Calculated properties

Within PBEsol, Os on Ag's site at the 1/2⟨110⟩ edge dislocation in silver (Fm-3m) (b = 1/2⟨110⟩, line direction ⟨112⟩, slip plane (111), defect spacing of 9.9 Å along the line) (remark: the same calculation in r2SCAN missed its lab check) is found to have a binding energy to the dislocation (positive if they attract) of 0.03 eV.